Calculated properties

| crystal | symmetry | system | functional | remark | electron affinity [eV] |
|---|---|---|---|---|---|
| KHS | R3m, No. 160 | (11-20) facet, 9.8 Å film | r²SCAN | - | 1.3 |
| Na3Sr2CaSb2Bi | Amm2 | (010) surface, 7.0 Å film | GGA-PBEsol | - | 2.7 |
| N2SI2 | P2_1/c, No. 14 | freestanding sheet, 2 layers | MS1 | - | 3.8 |
| MgZn3SSe3 | P3m1, No. 156 | (11-20) facet, 4.0 Å film | r²SCAN | - | 3.0 |
| SiAs | - | neutral Si monovacancy (VSi) (site 3 of 3) in a sheet, 36-atom cell | GGA-PBEsol | - | 4.8 |
| silver tungsten selenide Ag2WSe4 | I-42m, No. 121 | freestanding sheet, 2 layers | DFT-LDA | - | 4.3 |
| cadmium lead oxide CdPbO3 | R-3, No. 148 | (10-11) facet, 9.3 Å film | r²SCAN | - | 6.0 |
| scheelite LiYF4 | - | (101) facet, 9.3 Å film | optB88-vdW | doubtful: the cell's symmetry or starting geometry may have kept it from a lower structure | 1.8 |
| CoSb2O3Br2 | - | F replacing O (FO) (site 2 of 2) in a sheet, 1 in 12 | HSE | not the ground state | 3.6 |
| hafnium zirconium titanium sulfide HfZrTiS6 | - | freestanding sheet | TM | - | 5.5 |
| B5As3Sb2 | C2, No. 5 | (100) facet, 11.7 Å film | GGA-PBEsol | - | 5.0 |
| CsSbF4 | C2, No. 5 | (100) facet, 11.3 Å film | HSE03 | - | 2.0 |
| strontium gold tin selenide SrAu2SnSe4 | I222, No. 23 | (010) facet, 11.8 Å film | GGA-PBEsol | - | 4.3 |
| gallium aluminum arsenide Ga2AlAs3 | C2, No. 5 | (100) facet, 6.0 Å film | r²SCAN | - | 4.8 |
| tin selenide Sn3Se4 | C2/m, No. 12 | (110) facet, 3.8 Å film | GGA-PBEsol | - | 4.6 |
| potassium zinc antimonide K4ZnSb2 | R-3m, No. 166 | (11-20) facet, 11.9 Å film | r²SCAN | - | 2.0 |